Calculated properties

Formula & Space group & Functional & Specific heat capacity at constant volume c_V (T = 298 K) [kJ/(kg K)] \\
\hline
FeBAs2O6 & C2/c & r2SCAN+U+rVV10 & 0.550 \\
rhombohedral ordered BaSe0.75S0.25 & R-3m & r2SCAN+rVV10 & 0.238 \\
rhombohedral MgMn(CO3)2 & R-3 & r2SCAN+U & 0.766 \\
rhombohedral ordered SrSe0.5S0.5 & R-3m & r2SCAN+rVV10 & 0.334 \\
orthorhombic CsSc(SeO3)2 & Pnma & DFT (r2SCAN) & 0.450 \\
tetragonal CaMg30VO32 & P4/mmm & r2SCAN+U & 0.888 \\
ZnSnP2 & P-4m2 & DFT (r2SCAN) & 0.362 \\
CaLaMnMoO6 & Pc & r2SCAN+U & 0.476 \\